DFT results

We ran r2SCAN+rVV10 on Co substituting for Zn in spinel ZnGa2O4 (space group Fd-3m) (1 in 4) and found that its total magnetic moment per cell is 3 μ_B and its maximum site-projected spin moment is 2.537 μ_B.

We ran PBEsol on Sn substituting for Sc in Ra2ScCuO4 (space group P4/mmm) (1 in 4) (remark: doubtful: the moment doesn't fit the electron count, so bands are partly filled on this k-mesh) and found that its total magnetic moment per cell is 0.778 μ_B and its maximum site-projected spin moment is 0.017 μ_B.

We ran r2SCAN+rVV10 on the neutral H<sub>i</sub> defect in seligmannite CuPbAsS<sub>3</sub> (supercell of 24 atoms) and found that its total magnetic moment per cell is 1 μ_B and its maximum site-projected spin moment is 0.308 μ_B.

We ran rVV10 on the Cr<sub>Te</sub> defect (3-fold site) in β-arsenic(III) telluride (space group R-3m) (site fraction 1/21) (remark: doubtful: the moment doesn't fit the electron count, so bands are partly filled on this k-mesh) and found that its total magnetic moment per cell is 3.13 μ_B and its maximum site-projected spin moment is 3.112 μ_B.

We ran MVS on the Ag<sub>Zn</sub> defect in rhombohedral K<sub>4</sub>ZnSb<sub>2</sub> (space group R-3m) (site fraction 1/4) and found that its total magnetic moment per cell is 0.997 μ_B and its maximum site-projected spin moment is 0.139 μ_B.

We ran r2SCAN+rVV10 on the neutral Va<sub>Sn</sub> defect (site 1 of 2) in trigonal TiSn<sub>2</sub>Pt<sub>2</sub>Se<sub>10</sub> (space group P3m1) (supercell of 45 atoms) (remark: doubtful) and found that its total magnetic moment per cell is 0.168 μ_B and its maximum site-projected spin moment is 0.062 μ_B.

We ran r2SCAN+D3(BJ) on the S<sub>I</sub> defect (site 2 of 3) in orthorhombic ordered TiBr<sub>0.5</sub>I<sub>2.5</sub> (space group Amm2) (site fraction 1/20) (remark: doubtful: the cells may differ in a second way, such as a distortion that only some of them made, so their differences needn't come from the stated change) and found that its total magnetic moment per cell is 1.001 μ_B and its maximum site-projected spin moment is 0.763 μ_B.

When the Bi<sub>Be</sub> defect in zinc-blende beryllium sulphide (12.5% Bi substitution) is calculated with SCAN (remark: doubtful), the total magnetic moment per cell is 0.264 μ_B and the maximum site-projected spin moment is 0.043 μ_B.

We ran r2SCAN on the S<sub>O</sub> defect (site 2 of 4) in monoclinic Ba<sub>2</sub>MnO<sub>3</sub> (space group C2/c) (site fraction 1/12) (remark: not the ground state) and found that its total magnetic moment per cell is 20 μ_B and its maximum site-projected spin moment is 4.053 μ_B.

We ran TM on the neutral H<sub>i</sub> defect in rhombohedral Y<sub>3</sub>Sc<sub>2</sub>In<sub>2</sub>N<sub>7</sub> (space group R3m) (supercell of 42 atoms) (remark: doubtful) and found that its total magnetic moment per cell is 0.356 μ_B and its maximum site-projected spin moment is 0.031 μ_B.

When the Se<sub>Cl</sub> defect in rhombohedral Na<sub>3</sub>InCl<sub>6</sub> (space group R-3) (site fraction 1/18) is calculated with PBEsol, the total magnetic moment per cell is 1 μ_B and the maximum site-projected spin moment is 0.365 μ_B.

We ran r2SCAN on the Nb<sub>V</sub> defect in monoclinic Y<sub>2</sub>VO<sub>5</sub> (space group C2/c) (site fraction 1/4) and found that its total magnetic moment per cell is 4 μ_B and its maximum site-projected spin moment is 1.463 μ_B.

When the Cr<sub>Si</sub> defect in post-perovskite magnesium metasilicate (25% Cr substitution) is calculated with r2SCAN+SOC, the total magnetic moment per cell is 2 μ_B, the maximum site-projected spin moment is 2.046 μ_B and the maximum absolute local orbital moment is 0.036 μ_B.

We ran PBEsol on Gd substituting for Ba in scheelite-type BaWO4 (space group I41/a) (25% Gd) and found that its total magnetic moment per cell is 6.094 μ_B and its maximum site-projected spin moment is 6.691 μ_B.

We ran WC on the As<sub>S</sub> defect (site 4 of 4) in a sheet of ordered W<sub>0.2</sub>Mo<sub>0.8</sub>S<sub>0.8</sub>Se<sub>1.2</sub> (25% As substitution) (remark: doubtful) and found that its total magnetic moment per cell is 0.001 μ_B and its maximum site-projected spin moment is 0.000 μ_B.

We ran r2SCAN+D3(BJ)-ATM on the Hg<sub>Al</sub> defect in hexagonal BaAlBO<sub>3</sub>F<sub>2</sub> (space group P-62c) (site fraction 1/6) and found that its total magnetic moment per cell is 1 μ_B and its maximum site-projected spin moment is 0.151 μ_B.

We ran AM05 on the Cr<sub>Ga</sub> defect in rock-salt gallium(III) nitride (site fraction 1/27) and found that its total magnetic moment per cell is 3 μ_B and its maximum site-projected spin moment is 2.825 μ_B.

We ran PBEsol on the Zr<sub>Zn</sub> defect (site 1 of 8) in trigonal zinc(II) sulfide (space group P3m1) (site fraction 1/24) (remark: doubtful: the moment doesn't fit the electron count, so bands are partly filled on this k-mesh) and found that its total magnetic moment per cell is 1.875 μ_B and its maximum site-projected spin moment is 0.834 μ_B.

We ran PBEsol on the Mn<sub>Cr</sub> defect in trigonal NaCrSe<sub>2</sub> (space group P-3m1) (site fraction 1/9) and found that its total magnetic moment per cell is 28 μ_B and its maximum site-projected spin moment is 3.792 μ_B.

When Ga substituting for V in YVO4 (space group I41/amd) (1 in 8) is calculated with LDA, the total magnetic moment per cell is 0.000 μ_B and the maximum site-projected spin moment is 0.000 μ_B.

We ran SCAN+rVV10 on the Ga<sub>Ge</sub> defect in monoclinic SnHfGe<sub>2</sub>O<sub>7</sub> (space group C2) (16.7% Ga substitution) and found that its total magnetic moment per cell is 1 μ_B and its maximum site-projected spin moment is 0.352 μ_B.

When a neutral B interstitial in CsZn2BO3Cl2 (space group R32) (calculated in a cell of 36 atoms) is calculated with PBEsol+D3, the total magnetic moment per cell is 1 μ_B and the maximum site-projected spin moment is 0.362 μ_B.

When O substituting for F (site 2 of 6) in Ag3SbF12 (space group P-1) (1 in 24) is calculated with r2SCAN+rVV10, the total magnetic moment per cell is 1 μ_B and the maximum site-projected spin moment is 0.996 μ_B.

When As substituting for S in SiSSe (space group C2/m) (6.25% As) is calculated with rVV10, the total magnetic moment per cell is 1 μ_B and the maximum site-projected spin moment is 0.351 μ_B.

We ran r2SCAN+rVV10 on the Rh<sub>Ge</sub> defect (site 2 of 2) in orthorhombic germanium(IV) selenide (space group Fdd2) (site fraction 1/12) and found that its total magnetic moment per cell is 1 μ_B and its maximum site-projected spin moment is 0.412 μ_B.

When Pt substituting for Zn in orthorhombic ZnSiN2 (space group Pna21) (1 in 8) is calculated with PBEsol, the total magnetic moment per cell is 2 μ_B and the maximum site-projected spin moment is 0.839 μ_B.

We ran HSE06 on the Be<sub>Ga</sub> defect (site 2 of 2) in monoclinic gallium sesquisulfide (space group Cc) (site fraction 1/12) (remark: doubtful) and found that its total magnetic moment per cell is 1 μ_B.

We ran PBEsol on the Ge<sub>B</sub> defect (site 1 of 4) in trigonal ordered In<sub>0.5</sub>Al<sub>0.5</sub>B<sub>2</sub>N<sub>3</sub> (space group P3m1) (25% Ge substitution) (remark: doubtful: the cell isn't fully relaxed) and found that its total magnetic moment per cell is 0.520 μ_B and its maximum site-projected spin moment is 0.144 μ_B.

We ran vdW-DF-cx on the Rh<sub>Zr</sub> defect (8-fold site) in tetragonal Zr<sub>3</sub>GeO<sub>8</sub> (space group I-42m) (site fraction 1/6) and found that its total magnetic moment per cell is 1 μ_B and its maximum site-projected spin moment is 0.546 μ_B.

We ran r2SCAN on Cu substituting for Fe in LiLa2FeO6 (space group R-3) (1 in 4) (remark: not the ground state) and found that its total magnetic moment per cell is 9 μ_B and its maximum site-projected spin moment is 2.458 μ_B.

When Ag substituting for In in InNbO4 (space group P2/c) (25% Ag) is calculated with PBEsol (remark: doubtful: the cells may be in different spin or electronic states, so their differences needn't come from the stated change), the total magnetic moment per cell is 1.982 μ_B.

When the P<sub>S</sub> defect in rhombohedral ordered Cs<sub>2</sub>S<sub>0.5</sub>Se<sub>0.5</sub> (space group R-3m) (site fraction 1/4) is calculated with r2SCAN+D3(BJ), the total magnetic moment per cell is 1 μ_B and the maximum site-projected spin moment is 0.762 μ_B.